SrSiP2 (11-1) surface in C2/c, #15 by DFT (r2SCAN) (remark: may be polar) -> surface energy 0.8 J/m2